First-principles data

HISS run on orthorhombic Ag2 Cu3 Ni1 Sn2 in Pmm2 finished: DOS within ~0.4 eV of E_F = 0.257 states/eV per atom
r2SCAN+SOC run on hexagonal Ge3 Hf5 N1 in P6₃/mcm, neutral Ge vacancy, 36 atoms/cell finished: DOS within ~0.4 eV of E_F = 0.438 states/eV per atom
BEEF-vdW run on tetragonal Al1 Au5 Mg4 in P4/mmm, neutral Al vacancy, 40 atoms/cell finished: DOS within ~0.4 eV of E_F = 0.271 states/eV per atom
HISS+SOC run on tetragonal Au1 Pd1 Sn4 in P4/mmm finished: DOS within ~0.4 eV of E_F = 0.331 states/eV per atom